{"compound": "gaseous HfCl3(OSiH3)", "system": "name: trichloro(siloxo)hafnium", "method": "ωB97M-V without VV10//ωB97X-D3(BJ)", "remark": "not checked against measurements", "mean static electronic polarisability [Å3]": 16.3}
{"compound": "4H-SiC", "space_group": "P63mc", "system": "Cl on C's site next to a vacancy of C, on the hexagonal site of C and the hexagonal site of C, net spin 1 μB at charge +2 and 0 μB at charge +1, in a metastable form at charge +2", "method": "DD-r2SCAN", "remark": "such values missed their lab check", "FWHM at 0 K of the luminescence from electron capture by a centre of charge +2 [eV]": 0.40, "photoluminescence linewidth at 0 K for recombination of a valence-band hole with the defect in charge state +1 [eV]": 0.37}